First-principles data

Al7BN8 (Cm), Zr on Al's site, an ordered alloy, on the 4b site with 4 N neighbours at a mean 1.90 Å; r²SCAN; minimum Zr–N interatomic distance in charge state +1: 2.01 Å; distance of the Zr atom from the lattice site, charge +1: 0.10 Å; minimum Zr–N interatomic distance in charge state 0: 2.06 Å; distance of the Zr atom from the lattice site, charge 0: 0.12 Å; minimum Zr–N interatomic distance in charge state -1: 2.09 Å; distance of the Zr atom from the lattice site, charge -1: 0.14 Å
ordered Sc₀.₁₂₅Al₀.₈₇₅N (Cm), Zr on the Al site, an ordered alloy, on the 2a site with 4 N neighbours at a mean 1.91 Å; HSE; minimum Zr–N interatomic distance in charge state +1: 2.01 Å; distance of the Zr atom from the lattice site, charge +1: 0.10 Å; minimum Zr–N interatomic distance in charge state 0: 2.05 Å; distance of the Zr atom from the lattice site, charge 0: 0.15 Å; minimum Zr–N interatomic distance in charge state -1: 2.06 Å; distance of the Zr atom from the lattice site, charge -1: 0.20 Å
α-Si₃N₄, Zr on the Si site, on the 6c site with 4 N neighbours at a mean 1.74 Å; r²SCAN; minimum Zr–N interatomic distance in charge state -4: 2.11 Å; distance of the Zr atom from the lattice site, charge -4: 0.55 Å